Computed values

formula; symmetry; functional; log moment slope with log volume; hydrostatic bulk modulus [GPa]
hexagonal Hf6MnAl2; P-62m; r2SCAN meta-GGA; 4.25; 104